Calculated properties

SiH3SiH2(ads) on Ru(0001) with an initial acetylacetonate coverage of 2.5 per nm², 1.59 nm² cell, acac: acetylacetonate | rev-vdW-DF2 (remark: an adsorbate has partly split) | total net Bader charge summed over the adsorbate atoms 0.47 e | adsorption-induced work function shift Δφ -0.23 eV | wavenumber of the stiffest harmonic adsorbate mode 2077 1/cm
Al–Xe pair (neutral atoms, isolated), lowest state found, E_int/Vnn, with Vnn the nuclear repulsion energy | scalar-relativistic r²SCAN (remark: not checked against measurements) | screening function of the repulsive pair potential at 3.25 Å 6.15e-06 | screening function of the repulsive pair potential at 3.5 Å -7.12e-06
breakdown of CH3C(CH)N already adsorbed on molybdenum (110) into CH3CN* and CH* | optB88-vdW//rev-vdW-DF2 (remark: the same calculation in rev-vdW-DF2 missed its lab check) | activation energy from the adsorbed reactant 0.69 eV
4H-SiC [P63mc], Ir on C's site, 4H polytype, quasi-cubic (k) C site, charge +1 | r²SCAN + T-matrix (remark: not checked against measurements; the defect's scattering is probably a little low; a weak resonance can come from the cell's size) | frequency of resonant phonon scattering 2.2 THz
dissociative electron attachment to gas-phase SOF3 yielding SF3⁻ + O | ωB97M-V//ωB97X-D3(BJ) (remark: not checked against measurements) | thermochemical threshold Eth(0 K) 1.02 eV
Cu/TiN(100) (single adatom, bare surface) | rev-vdW-DF2 (remark: the same calculation in r2SCAN+rVV10 missed its lab check on barriers; the program warned about an electronic state) | hopping diffusion barrier E_hop along the lowest-barrier direction 0.012 eV
gas-phase dissociative electron attachment e⁻ + SnMe3Et → SnMe3 + C2H5⁻ | PBE0-D3(BJ)//ωB97X-D3(BJ) (remark: not checked against measurements) | thermochemical threshold Eth(0 K) 3.06 eV
H–Si(100)(2×1) with one Si–H bond per dimer atom, surface Si atom (bonded to 3 Si, and to Ru of the adsorbate; 1.4 Å below the adsorbate-free surface's top heavy atom) beside reacted RuO4 (split into O2Ru (on Si) and 2 × O (on Si)), 0.85 nm⁻² coverage | HSE06 ΔSCF on r²SCAN+rVV10 geometries (remark: its lab check passed, but had no case like this; other products may be lower) | Si 2p3/2 core-electron binding energy (CEBE) from the adsorbate-free substrate's vacuum level on a scale anchored to one measured line 103.43 eV | Si 2p3/2 binding energy shift relative to the substrate peak -0.48 eV
dissociation of adsorbed Ta(NH2)(HF) to adsorbed Ta(NH2) and HF on N-terminated ε-TaN(10-11) | optB88-vdW//rev-vdW-DF2 (remark: the same calculation in rev-vdW-DF2 missed its lab check; freeing the products takes more than this barrier; a reactant or product has no intact minimum) | activation energy from the adsorbed reactant 0.20 eV
Y2CdGe2 [P4/mbm], r2SCAN structure | r²SCAN + Boltzmann transport with a constant mean free path (remark: not checked against measurements) | three-axis average of the transverse orbital MR at a field-mean free path product of 100 T nm 2.2 % | three-axis average of the transverse orbital MR at a field-mean free path product of 1000 T nm 56 % | longitudinal orbital magnetoresistance Δρ/ρ at Bℓ = 100 T nm, averaged over three axes 0.90 % | longitudinal orbital magnetoresistance Δρ/ρ at Bℓ = 1000 T nm, averaged over three axes 17 %
Li-Rh-Al compound LiRhAl2 [Fm-3m] | r²SCAN (remark: not checked against measurements) | Li s contribution to the projected density of states at the Fermi level 1 % | Li p-orbital share of the PDOS at EF 2 % | Rh s contribution to the projected density of states at the Fermi level 2 % | Rh p-orbital share of the PDOS at EF 3 % | Rh d contribution to the projected density of states at the Fermi level 32 % | Al s contribution to the projected density of states at the Fermi level 4 %
fluorinated monoclinic HfO2(-111) with 18.3 × 10¹⁴ F atoms/cm², one impact of a neutral 25 eV Ar atom, incident along the normal, aimed at a point 0.1 Å from the highest Hf atom, on a line that passes 0.54 Å from F 1.8 Å above the top and 0.10 Å from Hf at the top, slab at 0 K, depths below the host's highest atom, negative above it | r²SCAN molecular dynamics (remark: one trajectory, not a mean) | ΔE_pot at 204.3 fs 9.32 eV
pseudomorphic Zr on bare TiN(111), ending in Ti | r²SCAN+rVV10 (remark: this method missed its lab check on wetting; the slab's magnetism may be an artefact) | incremental formation energy per atom of layer 1 vs. unstrained bulk metal (negative values indicate wetting) -0.17 eV | differential formation energy per atom of monolayer 2 (reference: unstrained bulk metal) 0.19 eV | differential formation energy per atom of monolayer 3 (reference: unstrained bulk metal) 0.11 eV | γ(1 ML/substrate) − γ(bare substrate), with μ_metal = E_bulk -0.35 J/m^2 | binding energy per atom of the first monolayer relative to free atoms (positive = bound) 6.12 eV
wurtzite AlN doped with 16.7% Y on the cation sites, (0001) film, εxx = εyy = -1%, single SQS cell (Al40Y8N48) | PBEsol (remark: the same calculation in HSE06 missed its lab check) | computed band gap (counting any defect levels) 3.28 eV
a-SiO2 functionalized with OH at 4.1 groups/nm², C atom (in C7H18NSi, which has no bond to the surface; bonded to 3 H and Si; one of 3 alike) of reacted trimethyl(pyrrolidino)silane (turned into C7H18NSi (with H from the slab, with no bond to the surface)), 0.69 nm⁻² coverage | PBEsol ΔSCF on r²SCAN+rVV10 geometries (remark: not checked against measurements; one small patch, and a learned potential made the glass; the surface is metastable, as it has a lower form; other products may be lower) | core-level C 1s binding-energy shift (relative to C bonded to 3 H and Si in gaseous SiMe3(NC4H8)) 0.85 eV
bare (0001) face of cobalt, reaction [C2H3O2]* + HfCl4 → Cl* + [C2H3O2]HfCl3* at a full inhibitor layer of acetic acid (bound by AcOH → C2H3O2* + ½ H2; 6.8 per nm²), less one molecule per cell,, at a gas pressure of 10 Pa, in a 1.47 nm² simulation cell | transition-state theory on optB88-vdW//r²SCAN+rVV10 (remark: not checked against measurements; from a constrained structure, not a true saddle; with estimated vibrations) | Arrhenius Ea of the reaction from the adsorbed state at 250 °C 0.38 eV | log10[k(250 °C)/s⁻¹] for the adsorbed precursor state reacting 9.5 | decadic logarithm of the reverse reaction rate constant, k in s⁻¹, at 250 °C 10.9 | log10(forward TOF / s⁻¹) at 250 °C, without the back reaction 4.1